Simulation summary

When ordered Y3In0.5Al0.5N4 (No. 12) is calculated with PBEsol, the mean distance from the In site to its 6 nearest neighbours is 2.349 Å. When zincochromite (Cr2ZnO4) ((001)-plane biaxial strain: +2.4%) is calculated with r²SCANh (remark: not the ground state), the largest spin moment on one atom is 2.461 μB. When W4BO (No. 119) is calculated with PET-MAD-S 1.6 (machine-learned potential), the bulk modulus is 296 GPa. We ran LDA on CuGaCd (Pmmm) (-2.25% biaxial strain in the (001) plane) and found that its theoretical band gap is 0.0 eV. When Sn2Ge3Pb3 (No. 156) is calculated with r2SCAN, the formation energy is 0.2 eV/atom. When TaTiC2 (P4/mmm) is calculated with PET-OMAD-S (machine-learned potential), the bulk modulus is 271 GPa. When GaLaBaO4 (No. 107) (-3% axial strain in the [001] direction) is calculated with PBE, the static dielectric constant is 85. We ran PBE+D3(BJ) on MgCa (No. 166) (C2/m ordered phase) and found that its volume is 33 Å³/atom. We ran PET-OMat-S (machine-learned potential) on CoNiMn2 (No. 25) and found that its lowest optical phonon at the zone centre (negative if imaginary) is 138.8 cm⁻¹. When a freestanding sheet of GeBi2SeTe3 is calculated with RPBE, the theoretical smallest direct gap is 0.601 eV. We ran PBE on InGaAsBi (No. 25) and found that its lowest optical phonon at the zone centre (negative if imaginary) is 30.75 cm⁻¹. When ZnBeMg2Te4 (No. 160) is calculated with MACE-MPA-0 (machine-learned potential), the lowest optical phonon at the zone centre (negative if imaginary) is 32.36 cm⁻¹. When GeScSbSe4 (No. 119) (+2.4% axial strain in the [001] direction) is calculated with r2SCAN, the energy relative to the unstrained cell is 4.899 meV/atom and the uniaxial stress, positive in tension is 2.502 GPa. When VZrC2 (No. 12) (-1.6% axial strain in the [100] direction) is calculated with r2SCAN, the longest distance from C to its first shell of neighbours is 2.350 Å and the mean transverse strain is 0.458 %. When PbGe2ZrTe5 (P3m1) is calculated with rev-vdW-DF2, the density of states within about 0.2 eV of the Fermi level is 0.237 states/eV per atom. We ran r2SCAN on ordered BeTe0.75Se0.25 (No. 215) and found that its mean electron effective mass is 0.38 m_e.